According to HSE06 on r2SCAN geometries, an In atom (neighbours O at 2.10, 2.12, 2.15, 2.23 and 2.36 Å; nearest metal Ga at 3.05 Å; 2.17 Å from the defect) with the most spin in its sphere at an O vacancy (charge +1; the missing O was bonded to 3 In and 1 Ga; nearest metals In at 2.1 Å, In at 2.2 Å, In at 2.3 Å, Ga at 2.3 Å and Ga at 3.3 Å) in amorphous form of InGaZnO<sub>4</sub> (remark: a learned potential made the glass; it may ionize in a larger cell; this form is never the stable one in HSE06) has a s-projected atomic spin population (PAW sphere) of 0.069 electrons, a p-electron spin moment of the atom within its PAW sphere of 0.040 electrons and a local d spin magnetization in the PAW sphere of 0.008 electrons.
At the LAK on r2SCAN geometries level, an O atom (neighbours Zn at 1.91 Å (which has 3 O), Zn at 1.93 Å (4 O), Zn at 1.98 Å (4 O), Zn at 2.02 Å (4 O); 3.24 Å from the defect) at an O vacancy (charge +1; the missing O was bonded to 4 Zn; nearest metals Zn at 1.8 Å, Zn at 2.0 Å, Zn at 2.1 Å, Ga at 2.9 Å and Zn at 3.0 Å) in gallium zinc oxide (amorphous, 1 Ga per 2 Zn) (remark: a learned potential made the glass; this form is never the stable one in HSE06) shows a s-projected atomic spin population (PAW sphere) of 0.003 electrons and a p-electron spin moment of the atom within its PAW sphere of 0.042 electrons.
At the DFT-r2SCAN level, a Zn atom (neighbours O at 1.83, 1.93 and 2.02 Å; nearest metal Zn at 2.80 Å; 3.68 Å from the defect) at an O vacancy holding one H (charge 0; as H on metal; the missing O was bonded to 4 Zn; nearest metals Zn at 1.7 Å, Zn at 2.1 Å, Zn at 2.2 Å, Zn at 2.7 Å and Ga at 3.2 Å) in gallium zinc oxide (amorphous, 1 Ga per 5 Zn) (remark: a learned potential made the glass; it may ionize in a larger cell; this form is never the stable one in HSE06) shows a s-projected atomic spin population (PAW sphere) of 0.007 electrons, a p-electron spin moment of the atom within its PAW sphere of 0.003 electrons and a local d spin magnetization in the PAW sphere of -0.001 electrons.
According to HSE06 on r2SCAN geometries, a Zn atom (neighbours O at 1.90, 1.97, 2.04 and 2.15 Å; H at 1.72 Å; nearest metal Zn at 2.76 Å; 1.72 Å from the defect) at interstitial H (charge 0; as H on metal; nearest metals Zn at 1.7 Å, In at 2.4 Å, Zn at 3.0 Å, In at 3.2 Å and Zn at 3.2 Å) in amorphous indium gallium zinc oxide with an atomic ratio of In:Ga:Zn = 4:2:3 (remark: a learned potential made the glass; the structure isn't a minimum in HSE06; this form is never the stable one in HSE06) has a s-projected atomic spin population (PAW sphere) of -0.017 electrons, a p-electron spin moment of the atom within its PAW sphere of 0.002 electrons and a local d spin magnetization in the PAW sphere of 0.088 electrons.
At the HSE06 on r2SCAN geometries level, a Ga atom (neighbours O at 1.87, 1.87 and 1.87 Å; nearest metal Ga at 2.75 Å; 4.92 Å from the defect) with the most spin in its sphere at an O vacancy (charge +1; the missing O was bonded to 3 Ga; nearest metals Ga at 1.5 Å, Ga at 2.2 Å, Ga at 2.6 Å, Zn at 3.3 Å and Ga at 3.3 Å) in gallium zinc oxide (amorphous, 2 Ga per 1 Zn) (remark: a learned potential made the glass; this form is never the stable one in HSE06) shows a s-projected atomic spin population (PAW sphere) of 0.084 electrons, a p-electron spin moment of the atom within its PAW sphere of 0.099 electrons and a local d spin magnetization in the PAW sphere of 0.013 electrons.
At the HSE06 on r2SCAN geometries level, an O atom (neighbours Ga at 1.85 Å (which has 4 O), Zn at 2.17 Å (5 O), In at 2.18 Å (5 O); H at 2.24 Å; 2.24 Å from the defect) at interstitial H (charge 0; as H on metal; nearest metals Zn at 1.8 Å, In at 2.4 Å, Ga at 2.7 Å, In at 3.0 Å and Ga at 3.1 Å) in amorphous indium gallium zinc oxide with an atomic ratio of In:Ga:Zn = 10:1:1 (remark: a learned potential made the glass; this form is never the stable one in HSE06) shows a s-projected atomic spin population (PAW sphere) of 0.007 electrons and a p-electron spin moment of the atom within its PAW sphere of 0.156 electrons.
According to HSE06 on r2SCAN geometries, an O atom (neighbours Ga at 1.84 Å (which has 4 O), Ga at 1.90 Å (5 O), Ga at 1.94 Å (3 O); 2.7 Å from the defect) at an O vacancy (charge +1; the missing O was bonded to 3 Ga; nearest metals Ga at 1.9 Å, Ga at 2.2 Å, Ga at 2.6 Å, Ga at 2.7 Å and Ga at 2.9 Å) in amorphous form of Ga<sub>2</sub>O<sub>3</sub> (remark: a learned potential made the glass; this form is never the stable one in HSE06) has a s-projected atomic spin population (PAW sphere) of 0.014 electrons and a p-electron spin moment of the atom within its PAW sphere of 0.046 electrons.
According to LAK on r2SCAN geometries, an O atom (neighbours In at 2.18 Å (which has 5 O), In at 2.21 Å (6 O), In at 2.23 Å (6 O), Zn at 2.30 Å (5 O); 4.8 Å from the defect) at an O vacancy holding one H (charge 0; as H on metal; the missing O was bonded to 3 In and 1 Zn; nearest metals Zn at 1.6 Å, In at 2.1 Å, In at 2.2 Å, In at 3.6 Å and In at 3.6 Å) in amorphous indium gallium zinc oxide with an atomic ratio of In:Ga:Zn = 4:1:1 (remark: a learned potential made the glass; this form is never the stable one in HSE06) has a s-projected atomic spin population (PAW sphere) of 0.007 electrons and a p-electron spin moment of the atom within its PAW sphere of 0.080 electrons.